Calculations on calcium palladium arsenide (Ca4Pd5As5) (Cmcm) with r²SCAN yield an avg. Bader vol. (Ca) of 13.8 Å^3, an avg. Bader vol. (Pd) of 22.2 Å^3 and an avg. Bader vol. (As) of 23.8 Å^3. With r2SCAN+rVV10, we obtain for AlPSe3 (C2/m) a DOS effective mass md* of the conduction band of 0.98 m₀, a NC (300 K) of 2.4e+19 per cm³, an energy separation between the two lowest conduction bands of 0.21 eV, an effective hole mass of 0.60 m₀, a density-of-states mass md* for holes of 4.1 m₀ and a valence-band effective DOS at 300 K of 2.1e+20 per cm³.